Simulation summary

* CH₃C(O)CHC(CH₂)O on IrSi(011) (axes b < a < c), Si termination, precovered with 15.3 Si per nm², 1.57 nm² surface supercell: rev-vdW-DF2 (remark: the surface itself rearranges; an adsorbed state may be short-lived; the layer is metastable) minimum adsorbate–surface C–Si distance 1.94 Å, minimum adsorbate–surface O–Si distance 1.68 Å, max. C-C bond length (adsorbate) 1.52 Å, maximum C–O bond distance in the adsorbate 1.47 Å